First-principles data

Compound, Space group, Case, Method, Result
Rh9IrZn2, P4/mmm, 193Ir Mössbauer spectrum, DFT-r2SCAN, quadrupole splitting (Ir) -0.23 mm/s; field gradient Vzz (Ir) -1.51 ×10²¹ V/m²; field gradient's asymmetry (Ir) 0.00
Pt2AuTe3, P-3m1, 197Au Mössbauer spectrum, DFT-r2SCAN, quadrupole splitting (Au) -0.43 mm/s; field gradient Vzz (Au) -4.01 ×10²¹ V/m²; field gradient's asymmetry (Au) 0.00
Pd7AuSb2, I4/mmm, 197Au Mössbauer spectrum, DFT-r2SCAN, quadrupole splitting (Au) 0.16 mm/s; field gradient Vzz (Au) 1.50 ×10²¹ V/m²; field gradient's asymmetry (Au) 0.00
Ca2Ir3AuGa4 intermetallic, P-4m2, 197Au Mössbauer spectrum, DFT-r2SCAN, quadrupole splitting (Au) 2.69 mm/s; field gradient Vzz (Au) 25.4 ×10²¹ V/m²; field gradient's asymmetry (Au) 0.00
Cu2Ag3Au2 intermetallic, Cmmm, 197Au Mössbauer spectrum, DFT-r2SCAN, quadrupole splitting (Au) -1.45 mm/s; field gradient Vzz (Au) -13.6 ×10²¹ V/m²; field gradient's asymmetry (Au) 0.18
Rb2AuAsS4, P21/m, 197Au Mössbauer spectrum, r2SCAN+rVV10, quadrupole splitting (Au) -6.03 mm/s; field gradient Vzz (Au) -55.0 ×10²¹ V/m²; field gradient's asymmetry (Au) 0.45
Ca2NiIr intermetallic, R3m, 193Ir Mössbauer spectrum, r2SCAN+rVV10, quadrupole splitting (Ir) 1.39 mm/s; field gradient Vzz (Ir) 8.98 ×10²¹ V/m²; field gradient's asymmetry (Ir) 0.00
Y2RhAuIn4 intermetallic, Amm2, 197Au Mössbauer spectrum, DFT-r2SCAN, quadrupole splitting (Au) 1.48 mm/s; field gradient Vzz (Au) 13.6 ×10²¹ V/m²; field gradient's asymmetry (Au) 0.41
CaNbVIr2, I-4m2, 193Ir Mössbauer spectrum, DFT-r2SCAN, quadrupole splitting (Ir) -4.11 mm/s; field gradient Vzz (Ir) -26.6 ×10²¹ V/m²; field gradient's asymmetry (Ir) 0.08
Pd2IrO6 (palladium iridium oxide), Pnnm, 193Ir Mössbauer spectrum, DFT-r2SCAN, quadrupole splitting (Ir) -3.22 mm/s; field gradient Vzz (Ir) -20.0 ×10²¹ V/m²; field gradient's asymmetry (Ir) 0.53
Ca3IrSn3, C2/m, 193Ir Mössbauer spectrum, DFT-r2SCAN, quadrupole splitting (Ir) 2.47 mm/s; field gradient Vzz (Ir) 15.3 ×10²¹ V/m²; field gradient's asymmetry (Ir) 0.54
Mg3Ir2PdIn3, P-62m, 193Ir Mössbauer spectrum, DFT-r2SCAN, quadrupole splitting (Ir) 0.52 mm/s; field gradient Vzz (Ir) 3.36 ×10²¹ V/m²; field gradient's asymmetry (Ir) 0.00
Mn3Pd12Au intermetallic, P4/mmm, 197Au Mössbauer spectrum, DFT-r2SCAN, quadrupole splitting (Au) 0.15 mm/s
Au3Br4ClCs8, R-3m, 197Au Mössbauer spectrum, r2SCAN+rVV10, quadrupole splitting (Au) -0.05 mm/s; field gradient Vzz (Au) -0.42 ×10²¹ V/m²; field gradient's asymmetry (Au) 0.84
BaPd2Au3 intermetallic, P6/mmm, 197Au Mössbauer spectrum, DFT-r2SCAN, quadrupole splitting (Au) 3.06 mm/s; field gradient Vzz (Au) 26.2 ×10²¹ V/m²; field gradient's asymmetry (Au) 0.80
Ca6AuN3 (calcium gold nitride), P21/m, 197Au Mössbauer spectrum, DFT-r2SCAN, quadrupole splitting (Au) 1.29 mm/s; field gradient Vzz (Au) 11.7 ×10²¹ V/m²; field gradient's asymmetry (Au) 0.49